Simulation summary

Within transition-state theory on ωB97M-V//r²SCAN+rVV10, the reaction O-H* + Ru(EtCp)2 → O-Ru(EtCp)* + EtCpH (Ru(EtCp)2 = bis(ethylcyclopentadienyl)ruthenium) at a full inhibitor layer of (dimethylamino)trimethylsilane (bound by SiMe3(NMe2) + H* → SiC3H9* + C2H7N; 3.1 per nm²) on hydroxylated monoclinic HfO2(-111), with 2.3 terminal OH and 2.3 bridging OH per nm² (1.31 nm² cell, gas at 10 Pa) (remark: not checked against measurements; crowded by its periodic images; from a constrained structure, not a true saddle; the final products' energy is unknown; with estimated vibrations) is found to have a log10 of the net rate per site in s⁻¹ at 150 °C, for this reaction in the absence of competing ones of -69.7, a log10 of the net rate per site in s⁻¹ at 250 °C, for this reaction in the absence of competing ones of -56.6 and a log10 of the net rate per site in s⁻¹ at 350 °C, for this reaction in the absence of competing ones of -47.7.
Within optB88-vdW//r²SCAN+rVV10, the reaction O-H* + Hf(MeCp)2Me(OMe) → O-Hf(MeCp)2(OMe)* + CH4 (Hf(MeCp)2Me(OMe) = methoxo(methyl)bis(methylcyclopentadienyl)hafnium) on dried a-SiO₂ with strained, exposed Si sites and 1.4 free OH/nm² (surface cell area 1.45 nm²) (remark: r2SCAN+rVV10 missed its lab check on barriers; one patch of a glass that a learned potential made; the slab has a lower form) is found to have an energy barrier with respect to the adsorbed state of 1.63 eV and a TS energy relative to separated reactants of -0.64 eV.